HSE06 predicts that In2PtRhBa (100) (space group P4/nmm, tetragonal) (9.3 Å slab) (remark: doubtful: it includes the strain energy of another functional's geometry) has a γ_surf of 0.84 J/m².
HSE06 predicts that Ag2BaSiSe2Te2 (110) (space group Fmm2, orthorhombic) (10.9 Å slab) has a γ_surf of 0.19 J/m².
PET-MAD-S 1.6 (machine-learned potential) predicts that PaCs2F7 (001) (space group C2/c, monoclinic) (3.5 Å slab) has a γ_surf of 0.22 J/m².
r2SCAN predicts that Ni2Pd13 (010) (space group P-1, triclinic) (12.6 Å slab) has a γ_surf of 1.76 J/m².
HSE06 gives AlIn2BSb4 (010) (space group Cm, monoclinic) (10.7 Å slab) (remark: doubtful: it includes the strain energy of another functional's geometry) a γ_surf of 0.32 J/m².
WC gives GaZnSc2 (110) (space group Fm-3m, cubic) (11.7 Å slab) (remark: doubtful: it includes the strain energy of another functional's geometry) a γ_surf of 1.63 J/m².
PBEsol predicts that NiTi2As (100) (space group P21/m, monoclinic) (9.3 Å slab) has a γ_surf of 1.90 J/m².
HISS gives CdCaBaAs2 (100) (space group Cmc21, orthorhombic) (6.6 Å slab) (remark: doubtful: it includes the strain energy of another functional's geometry) a γ_surf of 0.88 J/m².
r2SCAN+D3(BJ) gives tetragonal AgCsCl2 (100) (9.9 Å slab) (remark: doubtful: it includes the strain energy of another functional's geometry) a γ_surf of 0.28 J/m².
r2SCAN predicts that the (110) surface of RuCo2GeSi2 (space group P4mm) (6.1 Å film) (remark: doubtful) has a γ_surf of 1.18 J/m².
PBEsol gives the (001) surface of AuSn (space group Pnma) (8.3 Å film) a γ_surf of 0.64 J/m².
PBEsol predicts that ullmannite-type IrSbSe (001) (6.2 Å slab) has a γ_surf of 1.19 J/m².
LDA predicts that InRh2La2 (100) (space group P4/mbm, tetragonal) (11.4 Å slab) (remark: doubtful: it includes the strain energy of another functional's geometry) has a γ_surf of 1.20 J/m².
PBEsol predicts that IrCuS2 (11-20) (space group R-3m, rhombohedral) (7.1 Å slab) has a γ_surf of 1.03 J/m².
PBEsol predicts that the (100) surface of Pb3Sn2S3Se2 (space group I4mm) (8.4 Å film) has a γ_surf of 0.29 J/m².
PBEsol+D3(BJ) predicts that AgCs2Cl7 (010) (space group I4/mmm, tetragonal) (3.8 Å slab) (remark: doubtful: it includes the strain energy of another functional's geometry) has a γ_surf of 0.23 J/m².
r2SCAN gives Ga2NP (010) (space group Cm, monoclinic) (3.5 Å slab) a γ_surf of 0.47 J/m².
r2SCAN predicts that Pt2TiZrSi2 (010) (space group Pmc21, orthorhombic) (7.4 Å slab) has a γ_surf of 2.32 J/m².
PBEsol gives the (110) surface of Ti2CrCo (space group Fm-3m) (6.3 Å film) a γ_surf of 2.56 J/m².
r2SCAN+rVV10 gives SnIn2SrO6 (11-20) (space group R-3, rhombohedral) (11.1 Å slab) a γ_surf of 1.30 J/m².
PET-OMAD-S (machine-learned potential) predicts that tetragonal YSF (100) (3.7 Å slab) has a γ_surf of 0.53 J/m².
r2SCAN predicts that alpha-Rb2Te (110) (9.4 Å slab) has a γ_surf of 0.20 J/m².
HSEsol predicts that Rb2TeBr6 (101) (space group I4/m, tetragonal) (18.6 Å slab) (remark: doubtful: it includes the strain energy of another functional's geometry) has a γ_surf of 0.05 J/m².
PBEsol predicts that HgCdSe2 (010) (space group Cm, monoclinic) (6.5 Å slab) has a γ_surf of 0.29 J/m².